Simulation summary

barium sulfate (100)–Cu3Au(111) interface by r2SCAN+rVV10 with HSE06 band edges => Φ_Bn 3.56 eV
cubic magnesium aluminate (100)/face-centered cubic rhodium(100) by r2SCAN+rVV10 (remark: this method missed its lab check) => out-of-plane electronic dielectric constant of the film 2.94
junction between Al0.75Ga0.25As0.9375P0.0625 and InAlP (93.75% In), (110) orientation, at the in-plane lattice constant of In0.25Ga0.75As by HSE06 + spin-orbit coupling => conduction-band offset (In0.9375Al0.0625P minus Al0.75Ga0.25As0.9375P0.0625) -0.346 eV, valence-band offset (Al0.75Ga0.25As0.9375P0.0625 minus In0.9375Al0.0625P) 0.021 eV, computed band gap E_g of Al0.75Ga0.25As0.9375P0.0625 1.893 eV, computed band gap E_g of In0.9375Al0.0625P 1.568 eV
divanadium carbide (110)–platinum(001) interface by r2SCAN+rVV10 => separation between the metal and substrate slabs 1.20 Å
tetragonal InGaSb2(112) [zincblende (110)]/monoclinic hafnium trisulfide (001) by r2SCAN+rVV10 => work of interfacial separation 0.24 J/m², shortest distance across the interface 3.58 Å, dipole-induced potential shift at the interface -0.18 eV
polar orthorhombic hafnia-type zirconia(110)–CuZn(110) interface by r2SCAN+rVV10 (remark: this method failed a lab check: a work of adhesion's change between two substrates) => work of separation (WoS) 1.27 J/m², W_ad (capped at 2γ_metal) 1.27 J/m², Young's contact angle 102 deg
orthorhombic yttrium monosilicide (111)/cubic indium antimonide (110) by r2SCAN+rVV10 (remark: this method failed a lab check: work of separation) => work of interfacial separation 1.11 J/m²
indium monoselenide/tungsten disulfide heterobilayer by HSE06 with r2SCAN's spin-orbit shift => computed band gap E_g of WS2 2.044 eV, computed band gap E_g of InSe 2.388 eV
cubic LaRu2(110)/orthorhombic barium metaniobate (010) by r2SCAN+rVV10 => shortest distance across the interface 2.01 Å, dipole-induced potential shift at the interface -0.69 eV
Pm-3m LaCd(110) on Pm-3m LaAlO3(110) by r2SCAN+rVV10 with HSE06 band edges (remark: this method failed a lab check: a barrier's change between two metals on one substrate) => Φ_Bn 0.40 eV, Φ_Bp 4.47 eV
crystalline Zr3HfC4 on amorphous Al2O3 by DFT-r2SCAN (remark: a learned potential made the glass; this method failed its lab check) => effective gate work function φ_m,eff 4.621 eV
CuAl on Si(110) by r2SCAN with HSE06 band edges (remark: this method failed its lab check) => Φ_Bn 0.63 eV, Φ_Bp 0.49 eV
tetragonal Hf3Ge(100)/tetragonal calcium molybdate (001) contact by r2SCAN+rVV10 with HSE06 band edges (remark: this method failed a lab check: a barrier's change between two metals on one substrate) => Φ_Bn 0.32 eV, Φ_Bp 4.50 eV
cubic boron phosphide (110)/cubic aluminum arsenide (110) by r2SCAN+rVV10 => work of interfacial separation 1.58 J/m², shortest distance across the interface 2.07 Å, dipole-induced potential shift at the interface 0.98 eV
zinc(0001)/ML molybdenum ditelluride junction by r2SCAN+rVV10 => unrelaxed work of separation W_sep 0.486 J/m², sheet-to-surface distance 3.323 Å, WF of the contact 4.246 eV, shift of the vacuum level caused by the 2D overlayer -0.072 eV
MgPSe3/gallium telluride heterobilayer by HSE06 with r2SCAN's spin-orbit shift => computed band gap E_g of GaTe 2.105 eV, computed band gap E_g of MgPSe3 3.039 eV